rhombohedral Sn2S3Se (R-3m, rhombohedral); hybrid DFT (HSE06); calculated largest energy gap near the Fermi level 1.464 eV; calculated gap between the highest occupied and lowest unoccupied levels 1.464 eV
trigonal CdMgSe2 (P3m1, trigonal), (11-20) surface, 6.5 Å thick; DFT (PBE); electron affinity χ 3.80 eV
orthorhombic ZnCdMg2O4 (Amm2, orthorhombic); DFT (r2SCAN); formation energy -2.08 eV/atom
HfZrO4 (P-4m2), neutral O vacancy (next to 2 Zr), 24-atom cell, from the pure elements; DFT (PBE) (remark: doubtful: it includes the strain energy of another functional's geometry); formation enthalpy 5.84 eV
tetragonal ZnAgPt2 (P4/mmm, tetragonal), (110) surface, 4.0 Å thick; DFT (r2SCAN) (remark: doubtful: it includes the strain energy of another functional's geometry); surface energy per unit area 1.67 J m-2
tetragonal Al2GaInN4 (I-4, tetragonal), neutral missing Ga atom (VGa), 40 atoms/cell; r2SCAN+D3(BJ); calculated largest energy gap near the Fermi level 1.383 eV; calculated gap between the highest occupied and lowest unoccupied levels 0.420 eV
cubic Ru (elemental ruthenium) (Fm-3m, cubic), (111) surface, 8.7 Å thick; DFT (PBEsol); surface energy per unit area 2.82 J m-2
rhombohedral Ge3Si (R3m, rhombohedral), neutral interstitial Si (Si_i), Ge-rich environment, 28 atoms per supercell; DFT (PBEsol); formation enthalpy 3.26 eV
W2NbS4Se2 (Cm), Cl substituting for S (site 3 of 4), 8.33% Cl; r2SCAN+rVV10+SOC; density of states within about 0.4 eV of the Fermi energy 0.209 states/eV per atom
monoclinic PtSnTiSe6 (Cm, monoclinic); PET-OMat-S+D3(BJ) (machine-learned potential) (remark: without LO-TO splitting); highest phonon wavenumber at q = 0 (without LO–TO splitting) 321 cm^-1
tetragonal Mn2ZnS4 (I4_1/amd, tetragonal), In-on-Zn substitution (InZn), 1 of 4 replaced; DFT (PBEsol); density of states within about 0.4 eV of the Fermi energy 0.591 states/eV per atom; spin polarisation near the Fermi level -70.08 %; total spin magnetic moment of the cell 15.22 μ_B; maximum atom-resolved spin moment 1.865 μ_B
trigonal PdTeSe (P3m1, trigonal), (11-20) surface, 5.9 Å thick; DFT (r2SCAN); density of states within about 0.2 eV of the Fermi energy 0.308 states/eV per atom
rhombohedral Mg2SiGeO6 (R3, rhombohedral); SevenNet-0 (machine-learned potential); transverse wave speed cT in a polycrystalline solid 4.696 km/s; Debye temperature from elastic constants 732.8 K
monoclinic MoWTe4 (C2/m, monoclinic); DFT (LDA) (remark: doubtful: it includes the strain energy of another functional's geometry); formation energy -0.19 eV/atom
TaSn2Se6 (P-3m1), Sc substituting for Sn, 1 in 8; PBE+D3(BJ); cell parameter a 3.693 angstrom; cell parameter along the c axis 18.18 angstrom; mean distance between the dopant and its 6 nearest neighbours 2.676 angstrom; ΔV/V (per-atom volumes) -0.955 %
WIr2 (Fd-3m); DFT (PBEsol); mass density 20.65 g/cm³; average nearest-neighbor distance 2.674 angstrom; cell parameter a 7.151 angstrom; average nearest-neighbor distance around Ir (CN = 6) 2.528 angstrom
cubic Co7Zr4Si6 (Im-3m, cubic); DFT (PBE) (remark: doubtful); density of states within about 0.4 eV of the Fermi energy 0.380 states/eV per atom
CoPtNi6Si8 (Pm); GFN1-xTB (tight binding) (remark: doubtful: it relaxed to a cell whose proportions differ from the given one's by over 8%); incompressibility 107 GPa
Zn4SSe3 (Cm), As substituting for Se (site 3 of 4), 8.33% As; DFT (r2SCAN); cell parameter a 13.74 angstrom; b lattice parameter 7.852 angstrom; cell parameter along the c axis 6.881 angstrom; mean distance between the dopant and its 4 nearest neighbours 2.402 angstrom; ΔV/V (per-atom volumes) -0.152 %
orthorhombic GaIn2Sb3 (Imm2, orthorhombic), (010) surface, 20.7 Å thick; DFT (PBE); electron affinity χ 4.34 eV
rhombohedral Cs2O (dicesium oxide) (R-3m, rhombohedral), (11-20) surface, 8.5 Å thick; DFT (PBE); electron affinity χ 1.41 eV; vs experiment: Cs2O (R-3m): electron affinity = 0.6 eV (approximate)
rhombohedral GeSb2Se4 (R-3m, rhombohedral); DFT (r2SCAN) (remark: doubtful: it includes the strain energy of another functional's geometry); formation energy 0.02 eV/atom
orthorhombic Ni8As6BiSb (Fmm2, orthorhombic); SevenNet-l3i5 (machine-learned potential); formation energy -0.24 eV/atom
chalcopyrite copper indium disulfide (I-42d, tetragonal), (110) surface, 5.8 Å thick; DFT (PBEsol); VBM depth below vacuum 5.21 eV; vs experiment: CuInS2 (I-42d): ionisation energy = 5.05 eV